DFT results

F/V(110) (single adatom) | DFT (PBEsol) | closest V separation at the energetically most favourable adsorption site 2.04 Å | adatom z coordinate at its ground-state site, with the clean surface's topmost atom at z = 0 1.35 Å | Bader charge in the most favourable adsorption site -0.76 e | abs(ms) of the adatom from Hirshfeld partitioning, lowest-energy adsorption site 0.00 μ_B